Q: What does r2SCAN+rVV10 and r2SCAN give for SrCaZnBi2 (Cmc21) (remark: signs depend on the cell's orientation)?
A: The piezoelectric modulus d15 is 3.8 pC/N, the piezoelectric modulus d24 is 14.3 pC/N, the piezoelectric modulus d31 is 5.5 pC/N, the piezoelectric modulus d32 is 9.4 pC/N and the piezoelectric modulus d33 is -19.9 pC/N.

Task: estimate the r2SCAN+U and HSE06 result for h-ScMnO₃ (remark: signs depend on the cell's orientation).
Answer: piezoelectric modulus d15 3.1 pC/N, piezoelectric modulus d31 0.5 pC/N and piezoelectric modulus d33 -0.4 pC/N

Task: estimate the r2SCAN result for SnAl₂MgO₆ (R3) (remark: signs depend on the cell's orientation).
Answer: piezoelectric modulus d11 -0.6 pC/N, piezoelectric modulus d14 0.9 pC/N, piezoelectric modulus d15 4.2 pC/N, piezoelectric modulus d22 0.8 pC/N, piezoelectric modulus d31 -0.1 pC/N and piezoelectric modulus d33 4.3 pC/N

Task: estimate the r2SCAN result for Bi4Ti3O12 (Cc) (remark: signs depend on the cell's orientation).
Answer: piezoelectric modulus d11 -31.0 pC/N, piezoelectric modulus d12 8.9 pC/N, piezoelectric modulus d13 7.5 pC/N, piezoelectric modulus d15 5.3 pC/N, piezoelectric modulus d24 172 pC/N and piezoelectric modulus d26 -45.0 pC/N

Q: What does r2SCAN+rVV10 and r2SCAN give for defect chalcopyrite Al₂ZnTe₄ (remark: signs depend on the cell's orientation)?
A: The piezoelectric modulus d14 is 1.9 pC/N, the piezoelectric modulus d15 is 0.5 pC/N, the piezoelectric modulus d31 is 0.3 pC/N and the piezoelectric modulus d36 is 2.5 pC/N.

Task: estimate the r2SCAN+rVV10 and PBEsol+U result for MnZn₄Te₅ (I-4) (remark: signs depend on the cell's orientation).
Answer: piezoelectric modulus d14 -1.1 pC/N, piezoelectric modulus d15 -0.9 pC/N, piezoelectric modulus d31 -0.4 pC/N and piezoelectric modulus d36 -1.0 pC/N

Task: estimate the r2SCAN result for SnCaO₂S (P4mm) (remark: signs depend on the cell's orientation).
Answer: piezoelectric modulus d15 0.7 pC/N, piezoelectric modulus d31 -1.1 pC/N and piezoelectric modulus d33 7.6 pC/N

Task: estimate the r2SCAN+U and HSE06 result for FeCuBaF₇ (Cc) (remark: signs depend on the cell's orientation).
Answer: piezoelectric modulus d11 -0.7 pC/N, piezoelectric modulus d12 -0.8 pC/N, piezoelectric modulus d13 -0.6 pC/N, piezoelectric modulus d15 2.0 pC/N, piezoelectric modulus d24 1.2 pC/N and piezoelectric modulus d26 2.5 pC/N

Q: What does r2SCAN+U and HSE06 give for Cr₂FeSeS₃ (Cm) (remark: signs depend on the cell's orientation)?
A: The piezoelectric modulus d31 is 0.9 pC/N, the piezoelectric modulus d32 is 0.2 pC/N, the piezoelectric modulus d33 is -0.8 pC/N and the piezoelectric modulus d35 is -0.5 pC/N.

Task: estimate the r2SCAN and HSE06 result for Cu2ZrF8 (I222) (remark: signs depend on the cell's orientation).
Answer: piezoelectric modulus d14 -0.1 pC/N, piezoelectric modulus d25 -2.5 pC/N and piezoelectric modulus d36 -0.8 pC/N

Q: What does r2SCAN give for SnZr₃O₈ (P-43m) (remark: signs depend on the cell's orientation)?
A: The piezoelectric modulus d14 is 67.3 pC/N.

Q: What does r2SCAN give for HgCu₂SiTe₂S₂ (C2) (remark: signs depend on the cell's orientation)?
A: The piezoelectric modulus d14 is 2.5 pC/N, the piezoelectric modulus d16 is 3.8 pC/N, the piezoelectric modulus d21 is 3.2 pC/N, the piezoelectric modulus d22 is 2.1 pC/N, the piezoelectric modulus d23 is -1.8 pC/N and the piezoelectric modulus d25 is -4.3 pC/N.

Q: What does r2SCAN give for half-Heusler PdScSb (F-43m) (remark: signs depend on the cell's orientation)?
A: The piezoelectric modulus d14 is 2.6 pC/N.

Q: What does r2SCAN give for lisiguangite (PtCuBiS₃) (remark: signs depend on the cell's orientation)?
A: The piezoelectric modulus d14 is -9.3 pC/N, the piezoelectric modulus d25 is 2.7 pC/N and the piezoelectric modulus d36 is 1.7 pC/N.

Q: What does r2SCAN give for Mg₃Si₉B₃₆C (R3m) (remark: signs depend on the cell's orientation)?
A: The piezoelectric modulus d15 is -2.7 pC/N, the piezoelectric modulus d22 is -0.1 pC/N, the piezoelectric modulus d31 is 0.3 pC/N and the piezoelectric modulus d33 is -3.1 pC/N.

Q: What does r2SCAN+U and HSE06 give for W₄MgO₁₂ (P1) (remark: signs depend on the cell's orientation)?
A: The piezoelectric modulus d21 is -4.2 pC/N, the piezoelectric modulus d22 is -10.0 pC/N, the piezoelectric modulus d23 is 8.0 pC/N, the piezoelectric modulus d24 is -5.2 pC/N, the piezoelectric modulus d25 is 0.7 pC/N and the piezoelectric modulus d26 is 7.7 pC/N.